amorphous oxide with a metal composition of In:Ga:Zn = 1:3:6, O atom (bonded to 1 Ga and 2 Zn; 3.53 Å from the defect) at an O vacancy holding one H (charge -1; as H on metal; the missing O was bonded to 1 Ga and 3 Zn; nearest metals Zn at 1.9 Å, Zn at 2.0 Å, Ga at 2.1 Å, Zn at 2.7 Å and Ga at 2.8 Å) | HSE06 on r2SCAN geometries (remark: such values missed their lab check; a learned potential made the glass; metals trap two of the electrons, and in HSE06 such forms are almost never as stable as charge +1) | quadrupole coupling C_Q of ¹⁷O 4.99 MHz
gas-phase ligand exchange between Mo(CH2CHCH2)4 and SiH2Cl2 to form Mo(CH2CHCH2)3Cl and SiH2ClCH2CHCH2 | r2SCAN-D4//ωB97X-D3(BJ) (remark: not checked against measurements) | reaction enthalpy at 298 K 17.2 kJ/mol
8-formula-unit perovskite BaZrO3 cell containing 1 Mg and 2 Ta in place of Zr atoms, lowest-energy arrangement found, stress-free, space group P4/mmm, pseudocubic axes with a ≤ b ≤ c, single domain at 0 K, clamped strain | r2SCAN+rVV10 with PBEsol's Born charges and ε∞ (remark: this method missed its lab check; its symmetry isn't settled) | mean static permittivity 48.7 | static permittivity along a 48.3 | static permittivity along b 48.9 | static permittivity along c 48.9
interstitial C at the Σ5 (310)[001] symmetric tilt grain boundary in fcc Cu, one C atom per 0.20 nm² of boundary, pulled along its normal at 0 K with the lateral lattice held, 40-site bicrystal 3.6 Å across at its narrowest with boundaries 12 Å apart, strain counted from the clean bicrystal's length | r2SCAN | distance between the Cu-Cu neighbours that the load stretches most (at 0% strain) 2.71 Å | radius of the largest void, to the nearest nucleus (at 0% strain) 2.1 Å
Ru on the Sc site at the coincidence interface between Al3Sc(111) and O-terminated α-quartz SiO2(0001), 1 solute per 0.87 nm², 3:4 surface unit cell match, twist angle 30°, SiO2 strain 1.7% and 1.7% | RPBE (remark: the same calculation in r2SCAN missed its lab check; an idealized interface, with no sites tried inside the SiO2; the partner has distorted; a lower structure may exist; the conductor would break within itself first; the fracture surfaces are metastable; the bare oxygen-rich face may have a lower form) | Rice-Wang change in the work of separation per solute atom (negative if embrittling) (solute on the Al3Sc fracture surface) -0.55 eV
thermal ALD of MoSi2 on Si-terminated hexagonal MoSi2(10-11) from Mo(C6H6)2, then SiHCl3, then H2, doses: 10 Pa for 2 s then 100 Pa for 10 s then 100 Pa for 10 s, with 5 s purges | a mean-field microkinetic model on optB88-vdW//rev-vdW-DF2 (worse than guessing on published processes) (remark: this model missed its lab check; the model has no sink for the precursor's carbon, so any that stays limits growth; some by-products' volatility is assumed; no growth of MoSi2; that may be false, as this functional puts deposition too far uphill; the lack of growth may be false, as a ligand can't leave in the model) | net Mo growth per cycle (100 °C) 0.00 atoms/nm² | net Si growth per cycle (100 °C) 0.00 atoms/nm² | net Mo growth per cycle (200 °C) 0.00 atoms/nm² | net Si growth per cycle (200 °C) 0.00 atoms/nm²
diffusion of the pair of substitutional Ge and a vacancy on Ru sites along the Σ3 (111)[1-10] symmetric tilt grain boundary in CsCl-type RuAl | RPBE (remark: not checked against measurements; a path might leave an antisite behind) | migration barrier (along [1-10]) 2.02 eV | migration barrier (along [11-2]) 2.02 eV | migration barrier in the easiest direction minus the bulk's -0.25 eV | migration barrier in the easiest direction minus the bulk's, plus the segregation energy -1.64 eV
amorphous oxide with a metal composition of In:Ga:Zn = 2:1:3, 90 O atoms, quenched structure 5, no defects | r2SCAN (remark: such values missed their lab check; a learned potential made the glass) | mean size of the quadrupole coupling C_Q of ¹⁷O (over all) 3.18 MHz | mean size of the quadrupole coupling C_Q of ¹⁷O (over the 31 bonded to 3 metals) 4.57 MHz | mean size of the quadrupole coupling C_Q of ¹⁷O (over the 58 bonded to 4 metals) 2.48 MHz